DFT results

TiTaS₂Te₂ (No. 156)
functional: LDA
N(E) within ~0.2 eV of E_F: 0.615 states/eV per atom